DFT results

1L-SnSe2/1L-HfSSe by r2SCAN+rVV10 with HSE06 band edges -> conduction band offset ΔEc (positive if lower in HfSSe) -0.274 eV
1L-WSeS/1L-MoSSe by r2SCAN+rVV10 with HSE06 band edges -> conduction band offset ΔEc (positive if lower in MoSSe) -0.330 eV
1L-W0.25Mo0.75Te2/1L-WSe2 by r2SCAN+rVV10 with HSE06 band edges -> conduction band offset ΔEc (positive if lower in WSe2) -0.192 eV
1L-MoSTe/1L-PtSe2 by r2SCAN+rVV10 with HSE06 band edges -> conduction band offset ΔEc (positive if lower in PtSe2) 0.655 eV
Mo0.25W0.75Te2 on GaSe by r2SCAN+rVV10 with HSE06 band edges -> conduction band offset ΔEc (positive if lower in GaSe) -0.282 eV
1L-GaS/1L-GaTe by r2SCAN+rVV10 with HSE06 band edges -> conduction band offset ΔEc (positive if lower in GaTe) -0.018 eV
1L-PdSe2/1L-WSeS by r2SCAN+rVV10 with HSE06 band edges -> conduction band offset ΔEc (positive if lower in WSeS) 0.277 eV
1L-PtSe2/1L-InSe by r2SCAN+rVV10 with HSE06 band edges -> conduction band offset ΔEc (positive if lower in InSe) -0.042 eV
1L-PtTeS/1L-CdPSe3 by r2SCAN+rVV10 with HSE06 band edges -> conduction band offset ΔEc (positive if lower in CdPSe3) -1.262 eV
1L-SnSe2/1L-W0.75Mo0.25S2 by r2SCAN+rVV10 with HSE06 band edges -> conduction band offset ΔEc (positive if lower in W0.75Mo0.25S2) -1.129 eV
Sb2Te2Se on HfSe2 by r2SCAN+rVV10 with HSE06 band edges -> conduction band offset ΔEc (positive if lower in HfSe2) 0.224 eV
HgI2 on Sb2Te2Se by r2SCAN+rVV10 with HSE06 band edges -> conduction band offset ΔEc (positive if lower in Sb2Te2Se) 0.603 eV
1L-ZrSe3/1L-Cu2WS4 by r2SCAN+rVV10 with HSE06 band edges -> conduction band offset ΔEc (positive if lower in Cu2WS4) -0.737 eV
1L-HfS2/1L-ZrS3 by r2SCAN+rVV10 with HSE06 band edges -> conduction band offset ΔEc (positive if lower in ZrS3) -0.214 eV
PtSeS on PtTeS by r2SCAN+rVV10 with HSE06 band edges -> conduction band offset ΔEc (positive if lower in PtTeS) 0.595 eV
1L-InSe/1L-SiH by r2SCAN+rVV10 with HSE06 band edges -> conduction band offset ΔEc (positive if lower in SiH) -1.427 eV
ZrS2 on MoTe2 by r2SCAN+rVV10 with HSE06 band edges (remark: unreliable, as it has next to no gap) -> conduction band offset ΔEc (positive if lower in MoTe2) -1.117 eV
1L-arsenene/1L-Sb2Te3 by r2SCAN+rVV10 with HSE06 band edges -> conduction band offset ΔEc (positive if lower in Sb2Te3) 0.936 eV
1L-arsenene/1L-In2Se3-oct by r2SCAN+rVV10 with HSE06 band edges -> conduction band offset ΔEc (positive if lower in In2Se3-oct) 1.614 eV
1L-In2Se3-oct/1L-CdI2 by r2SCAN+rVV10 with HSE06 band edges -> conduction band offset ΔEc (positive if lower in CdI2) -1.816 eV
1L-WTe2/1L-W0.75Mo0.25Te2 by r2SCAN+rVV10 with HSE06 band edges -> conduction band offset ΔEc (positive if lower in W0.75Mo0.25Te2) -0.009 eV
1L-In2Se3-oct/1L-TiNBr by r2SCAN+rVV10 with HSE06 band edges -> conduction band offset ΔEc (positive if lower in TiNBr) -0.059 eV
SnS2 on In2Se3-oct by r2SCAN+rVV10 with HSE06 band edges -> conduction band offset ΔEc (positive if lower in In2Se3-oct) 0.465 eV
1L-PtSTe/1L-PtSe2 by r2SCAN+rVV10 with HSE06 band edges -> conduction band offset ΔEc (positive if lower in PtSe2) 0.144 eV